Calculated properties

We ran HSE06 on Zn<sub>5</sub>MgGeO<sub>8</sub> in Immm, #71 (remark: doubtful: it includes the strain energy of another functional's geometry) and found that its energy of mixing from Mg6GeO8 and Zn6GeO8 in the Fm-3m structure is -0.713 meV/atom.